r2SCAN meta-GGA gives a Ga atom (neighbours O at 1.86, 1.87, 1.91 and 1.92 Å; nearest metal Ga at 2.78 Å; 1.9 Å from the defect) at an O vacancy (charge +1; the missing O was bonded to 3 Ga; nearest metals Ga at 1.7 Å, Ga at 1.9 Å, Ga at 2.1 Å, Ga at 3.0 Å and Ga at 3.5 Å) in amorphous Ga2O3 (a-Ga2O3) (remark: a learned potential made the glass; this form is never the stable one in HSE06) a net s spin on the atom (in its PAW sphere) of 0.017 electrons, a net p spin on the atom (in its PAW sphere) of 0.020 electrons and a net d spin on the atom (in its PAW sphere) of 0.010 electrons. LAK on r²SCAN geometries gives a Zn atom (neighbours O at 1.99, 1.99, 1.99 and 2.00 Å; nearest metal Zn at 2.81 Å; 4.59 Å from the defect) at an O vacancy (charge +1; the missing O was bonded to 1 In, 1 Ga and 2 Zn; nearest metals Ga at 1.9 Å, Zn at 2.3 Å, In at 2.4 Å, Zn at 2.4 Å and In at 3.6 Å) in amorphous InGaZnO4 (a-InGaZnO4) (remark: a learned potential made the glass; it may ionize in a larger cell; this form is never the stable one in HSE06) a net s spin on the atom (in its PAW sphere) of 0.004 electrons, a net p spin on the atom (in its PAW sphere) of 0.003 electrons and a net d spin on the atom (in its PAW sphere) of 0.001 electrons.